Calculated properties

## FeSe2 (Pbca)
r²SCAN+rVV10 results
mean specific surface energy of the Wulff polyhedron: 1.23 J/m2
Wulff area fraction of the main facet family: 20 %
flatness of the equilibrium crystal shape: 1.03
elongation of the equilibrium morphology: 1.11
particle sphericity from the Wulff construction: 0.93
energy of formation of a 5 nm nanocrystal: -0.159 eV/atom

## cubic perovskite BaRuO3
r2SCAN results
mean specific surface energy of the Wulff polyhedron: 1.18 J/m2
flatness of the equilibrium crystal shape: 1
elongation of the equilibrium morphology: 1
particle sphericity from the Wulff construction: 0.98
energy of formation of a 5 nm nanocrystal: -1.899 eV/atom

## Ag2HgGeTe4 (I-42m)
r²SCAN+rVV10 results
remark: with most of the surface rearranged
mean specific surface energy of the Wulff polyhedron: 0.36 J/m2
Wulff area fraction of the main facet family: 36 %
flatness of the equilibrium crystal shape: 1.07
elongation of the equilibrium morphology: 1
particle sphericity from the Wulff construction: 0.95
energy of formation of a 5 nm nanocrystal: 0.007 eV/atom

## CsRbMo3Tc3Sb3Se3 (P21/m)
r²SCAN+rVV10 results
mean specific surface energy of the Wulff polyhedron: 0.36 J/m2
Wulff area fraction of the main facet family: 31 %
flatness of the equilibrium crystal shape: 1.06
elongation of the equilibrium morphology: 3.75
energy of formation of a 5 nm nanocrystal: -0.407 eV/atom

## Ta2As (P4/nmm)
r2SCAN results
mean specific surface energy of the Wulff polyhedron: 0.47 J/m2
Wulff area fraction of the main facet family: 80 %
flatness of the equilibrium crystal shape: 8.53
elongation of the equilibrium morphology: 1
particle sphericity from the Wulff construction: 0.48

## ThSb3N (P21/m)
r²SCAN+rVV10 results
mean specific surface energy of the Wulff polyhedron: 0.62 J/m2
Wulff area fraction of the main facet family: 25 %
flatness of the equilibrium crystal shape: 1.56
elongation of the equilibrium morphology: 1.03
particle sphericity from the Wulff construction: 0.88
energy of formation of a 5 nm nanocrystal: -0.720 eV/atom

## Mg2B3C3 (P63/mcm), face: (0 0 1)
r2SCAN results
mean specific surface energy of the Wulff polyhedron: 1.39 J/m2
Wulff area fraction of the main facet family: 46 %
flatness of the equilibrium crystal shape: 2.2
elongation of the equilibrium morphology: 1
particle sphericity from the Wulff construction: 0.84
energy of formation of a 5 nm nanocrystal: -0.032 eV/atom

## Nb20WO53 (P4/m)
r2SCAN results
remark: with most of the surface rearranged
mean specific surface energy of the Wulff polyhedron: 0.46 J/m2
Wulff area fraction of the main facet family: 69 %
flatness of the equilibrium crystal shape: 1
elongation of the equilibrium morphology: 1.24
particle sphericity from the Wulff construction: 0.83
energy of formation of a 5 nm nanocrystal: -2.707 eV/atom

## AlB2-type CrB2 (P6/mmm)
r2SCAN results
mean specific surface energy of the Wulff polyhedron: 2.18 J/m2
flatness of the equilibrium crystal shape: 1.1
elongation of the equilibrium morphology: 1
particle sphericity from the Wulff construction: 0.90
energy of formation of a 5 nm nanocrystal: -0.209 eV/atom

## Hf4Si5Se (Cmcm)
r2SCAN results
mean specific surface energy of the Wulff polyhedron: 0.57 J/m2
Wulff area fraction of the main facet family: 76 %
flatness of the equilibrium crystal shape: 6.14
elongation of the equilibrium morphology: 1.04
particle sphericity from the Wulff construction: 0.56
energy of formation of a 5 nm nanocrystal: -0.700 eV/atom

## Bi3Ga5O12 (Ia-3d)
r²SCAN+rVV10 results
remark: with most of the surface rearranged
mean specific surface energy of the Wulff polyhedron: 1.26 J/m2
flatness of the equilibrium crystal shape: 1
elongation of the equilibrium morphology: 1
particle sphericity from the Wulff construction: 0.97
energy of formation of a 5 nm nanocrystal: -1.727 eV/atom

## Na2La2Ti2SiO10 (I4/mmm), face: (0 0 1)
r2SCAN results
mean specific surface energy of the Wulff polyhedron: 0.75 J/m2
Wulff area fraction of the main facet family: 52 %
flatness of the equilibrium crystal shape: 2.07
elongation of the equilibrium morphology: 1
particle sphericity from the Wulff construction: 0.81
energy of formation of a 5 nm nanocrystal: -3.128 eV/atom

## CsGd2Ru6Si4As2 (I4/mmm)
r2SCAN results
mean specific surface energy of the Wulff polyhedron: 0.73 J/m2
Wulff area fraction of the main facet family: 70 %
flatness of the equilibrium crystal shape: 5.01
elongation of the equilibrium morphology: 1
particle sphericity from the Wulff construction: 0.63
energy of formation of a 5 nm nanocrystal: -0.636 eV/atom

## Ta8Si9As7 (P4mm)
r2SCAN results
mean specific surface energy of the Wulff polyhedron: 1.56 J/m2
Wulff area fraction of the main facet family: 35 %
flatness of the equilibrium crystal shape: 1.66
elongation of the equilibrium morphology: 1
particle sphericity from the Wulff construction: 0.89
energy of formation of a 5 nm nanocrystal: -0.320 eV/atom

## delafossite CuInO2 (R-3m)
r2SCAN results
mean specific surface energy of the Wulff polyhedron: 0.88 J/m2
Wulff area fraction of the main facet family: 84 %
flatness of the equilibrium crystal shape: 1
elongation of the equilibrium morphology: 1.64
particle sphericity from the Wulff construction: 0.83
energy of formation of a 5 nm nanocrystal: -1.221 eV/atom

## CsZr2AlSiTe2 (I-4m2)
r²SCAN+rVV10 results
mean specific surface energy of the Wulff polyhedron: 0.65 J/m2
Wulff area fraction of the main facet family: 52 %
flatness of the equilibrium crystal shape: 2.41
elongation of the equilibrium morphology: 1
particle sphericity from the Wulff construction: 0.81
energy of formation of a 5 nm nanocrystal: -0.738 eV/atom